Calculated properties

a collision-limit estimate on ωB97M-V//PBE0-D3(BJ) gives the gas-phase reaction Y(iPr)3 → Y(iPr)2 + iPr (remark: not checked against measurements) a log10 of the upper-bound first-order rate constant (s⁻¹) in the high-pressure limit at 200 °C of -8.9, a log10 of the upper-bound first-order rate constant (s⁻¹) in the high-pressure limit at 300 °C of -3.9 and a log10 of the upper-bound first-order rate constant (s⁻¹) in the high-pressure limit at 400 °C of -0.4. RPBE on r²SCAN+rVV10 geometries gives a shorted capacitor of tetragonal (P42/nmc) HfO2 (100) between Ti-ended TiN(111) electrodes (8 cation planes thick, clamped to the polar phase's lattice, pseudocubic indices, fourfold axis in the plane along the polar phase's long axis, rock-salt TiN strained to fit the film, abrupt single-domain model) (remark: not checked against measurements) an E − E_polar for the same capacitor stack of 55 meV per formula unit and a part of the energy relative to the polar capacitor that comes from the two interfaces and the field of -0.29 J/m². r²SCAN+rVV10 predicts that Ta single atom on divacancy-defective freestanding h-BN monolayer (at the transition state for crossing the sheet) has an atom–sheet distance, measured from the sheet's mid-plane of 0.00 Å, a QTAIM charge of Ta of 1.69 e, a Hirshfeld spin moment of Ta of 0.82 μ_B, a M_tot of 1 μ_B, a shortest Ta–N distance d_min of 1.94 Å and a shortest Ta–B distance d_min of 2.21 Å. rev-vdW-DF2 gives the reaction CH3NH2* → CH3* + NH2* on Si-terminated Mo3Si(110) a C-N bond length in the transition state (breaking bond) of 2.23 Å, an imaginary frequency of the transition state (magnitude, rigid slab) of 508 1/cm, a net adsorbate charge at the transition state from Bader analysis of -0.49 e and a zero-point energy correction to the forward activation energy of -0.19 eV. PBEsol on HSE06 geometries predicts that Si on N's site in β-Si3N4 (P63/m) (charge 0, spin 1/2, on the N site with 3 Si at a mean 1.73 Å, about C3h symmetry, nucleus: Si with 3 Si at 2.12 Å, part of the defect and with the most spin) (remark: this charge is never the stable one) has a Voronoi spin population of the atom of 0.513 electrons. ωB97X-D3(BJ) predicts that gaseous WHF⁻ (quartet, anion of: fluorohydridotungsten) (remark: a ground state's spin is unsure) has a stockholder (Hirshfeld) charge on W of -0.44 e, a stockholder (Hirshfeld) charge on H of -0.22 e, a stockholder (Hirshfeld) charge on F of -0.34 e, an unpaired spin population on tungsten from Hirshfeld analysis of 2.91, an unpaired spin population on hydrogen from Hirshfeld analysis of 0.03 and an unpaired spin population on fluorine from Hirshfeld analysis of 0.06. rev-vdW-DF2//PBE0-D3(BJ) predicts that the gas-phase reaction Al(CH3CH(CH2)CH3)2(hfac) → Al(CH3CH(CH2)CH3)2 + hfac (hfac: hexafluoroacetylacetonate) (remark: not checked against measurements) has a reaction enthalpy ΔrH at T = 298 K of 560.9 kJ/mol. DFT-r2SCAN predicts that an O atom (bonded to 1 In, 1 Ga and 1 Zn; 3.01 Å from the defect) at an O vacancy (charge 0; the missing O was bonded to 2 Ga and 1 Zn; nearest metals Ga at 1.6 Å, Ga at 1.7 Å, Zn at 1.8 Å, Ga at 3.7 Å and Zn at 3.9 Å) in amorphous mixed oxide of indium, gallium and zinc in the atomic proportions 1:3:2 (remark: not checked against measurements; a learned potential made the glass; with the core hole its sign may differ) has an initial-state oxygen 1s core-electron binding energy minus its mean value in the film without defects of -0.24 eV and an initial-state ΔBE(O 1s) vs. the same atom without the defect of -0.01 eV. r²SCAN+rVV10 predicts that the reaction SiH2Cl* + H* → SiH2* + HCl(g) (elimination from an adsorbed fragment; the group's Cl leaves with the other site's H) at two bonded surface atoms (Ge-SiH2Cl and Ge-H) on hydrogen-passivated silicon (110) surface outside the reaction site (periodic surface cell, 1.25 nm²) (remark: not checked against measurements; no saddle was found; the path's product lies well above the lowest) has a reaction barrier of 2.86 eV. a mean-field microkinetic model on RPBE//rev-vdW-DF2 (worse than guessing on published processes) predicts that thermal ALD of Ru on Ru(10-15) from Ru(acac)2(CO)2, then O3 (doses: 10 Pa for 2 s then 100 Pa for 10 s, with 5 s purges, acac: acetylacetonate) (remark: this model missed its lab check; every site acts as a step edge in the model; the precursor already loosens a ligand as it lands; the model has no sink for the precursor's carbon, so any that stays limits growth; saturation is unsure, as dense layers rebuild the surface; no growth of Ru, with solid RuO2 favoured; that may be false, as this functional puts deposition too far uphill) has a net Ru growth per cycle at 100 °C of 0.00 atoms/nm². DFT-r2SCAN gives Si substituting for Co at the coincidence interface of B20 CoSi(001) with TiN(001) (most stable site, one antisite atom per 0.77 nm², matched at 4:9 surface cells, rotated by 0°, TiN strained by -2.4% and -2.4%) (remark: an idealized interface, with no sites tried inside the TiN; the host has moments that may be an artifact; the interface was relaxed in a higher electronic state) a shortest Si-Si bond length at the antisite atom of 2.36 Å, a nearest-neighbour Si-Co distance of the antisite atom of 2.41 Å, a nearest-neighbour Si-Ti distance of the antisite atom of 2.69 Å, a nearest-neighbour Si-N distance of the antisite atom of 2.91 Å, a Bader partial charge of the Si antisite defect atom of -0.18 e and a Voronoi-partitioned volume per atom for the Si antisite atom of 12.9 Å^3. DFT-r2SCAN gives an O atom (bonded to 1 In, 1 Ga and 1 Zn; 2.86 Å from the defect) at an O vacancy holding one H (charge -1; as H on metal; the missing O was bonded to 1 In, 1 Ga and 2 Zn; nearest metals Ga at 1.7 Å, Zn at 1.9 Å, In at 2.4 Å, Zn at 2.5 Å and Ga at 3.5 Å) in amorphous InGaZnO4 generated with a cooling rate of 3 K/ps (remark: such values missed their lab check; a learned potential made the glass; it may ionize in a larger cell; metals trap two of the electrons, and in HSE06 such forms are almost never as stable as charge +1) a ¹⁷O quadrupole coupling constant (C_Q) of 4.73 MHz and a quadrupolar asymmetry of 0.54. DFT (LDA) gives ZrO2 (Pca2₁) ((111)-oriented film under -1% epitaxial (biaxial) strain, coherent switching in which polar and spacer layers interchange) (remark: not checked against measurements) a ΔEsw (switching barrier) of 38.3 meV per formula unit and a ½ΔP on switching, c-axis component of 58.5 μC cm⁻². DFT-HSE06 gives the N_i–P_N pair in GaN (most stable geometry for each charge state) (remark: not checked against measurements) a relaxation volume for q = -1, EF at the VBM of 22.7 Å^3, a defect relaxation volume in charge state -1 at EF = E_CBM of 16.6 Å^3, a slope of defect formation energy vs. (001) biaxial tensile strain, charge state -1, Fermi level at VBM of -439 meV/%, a strain derivative of the defect formation energy for uniaxial stress along [100] (tensile strain positive), charge state -1, EF at the VBM, minimum over defect orientations of -167 meV/% and a max. dE_f/dε over orientations (uniaxial stress ∥ [100], tensile ε > 0, q = -1, EF = E_VBM) of -117 meV/%. a collision-limit estimate on CCSD(T)//PBE0-D3(BJ) gives the gas-phase reaction Bi(tBu)3 → Bi(tBu)2 + tBu (remark: not checked against measurements) a log10 of the upper-bound first-order rate constant (s⁻¹) in the high-pressure limit at 200 °C of 1.6, a log10 of the upper-bound first-order rate constant (s⁻¹) in the high-pressure limit at 300 °C of 5.0 and a log10 of the upper-bound first-order rate constant (s⁻¹) in the high-pressure limit at 400 °C of 7.3. a collision-limit estimate on r²SCAN-D4//PBE0-D3(BJ) predicts that the gas-phase reaction Si(SiH3)Cl3 → SiCl3 + SiH3 (remark: not checked against measurements) has a log10 of the upper-bound first-order rate constant (s⁻¹) in the high-pressure limit at 200 °C of -14.2, a log10 of the upper-bound first-order rate constant (s⁻¹) in the high-pressure limit at 300 °C of -8.5 and a log10 of the upper-bound first-order rate constant (s⁻¹) in the high-pressure limit at 400 °C of -4.5.